Computed values

Task: estimate the hybrid DFT (HSE06) result for monoclinic Ba2Pd2Ag in C2/m.
Answer: atomic volume 27.4 Å3/atom

Task: estimate the hybrid DFT (HSE06) result for MgSeO4 in I-4.
Answer: atomic volume 19.3 Å3/atom

Task: estimate the HSEsol result for hexagonal Hf2Zr3VN6 in P-62m.
Answer: atomic volume 11.1 Å3/atom

Task: estimate the DFT (PBEsol) result for triclinic Sr5Ca3Ru2N8 in P1.
Answer: atomic volume 16.4 Å3/atom

Task: estimate the DFT (PBEsol) result for tetragonal AlGaN2 in P4/mmm ((1+1) SL).
Answer: atomic volume 8.9 Å3/atom

Q: What does hybrid DFT (HSE06) give for MnRh2Al3 in P4/mmm (-0.75% biaxial strain in the (001) plane)?
A: The atomic volume is 13.6 Å3/atom.

Q: What does GFN1-xTB (tight binding) give for monoclinic GeSi3 in C2/m?
A: The atomic volume is 22.5 Å3/atom.

Task: estimate the PET-MAD-S 1.6 (machine-learned potential) result for MgSe in R3m (+3% uniaxial strain along [1-100]).
Answer: atomic volume 26.6 Å3/atom

Q: What does DFT (r2SCAN) give for orthorhombic InGa2P2Sb in Imm2?
A: The atomic volume is 24.7 Å3/atom.

Task: estimate the CHGNet 0.3.0 (machine-learned potential) result for full-Heusler MnCo2Al (ε_biax = +2.4% in the (111) plane).
Answer: atomic volume 11.9 Å3/atom

Task: estimate the SevenNet-0 (machine-learned potential) result for Sc2RuPd in P4/mmm.
Answer: atomic volume 17.3 Å3/atom

Q: What does DFT (PBEsol) give for CaRuNiSi2 in I-4m2?
A: The atomic volume is 15.6 Å3/atom.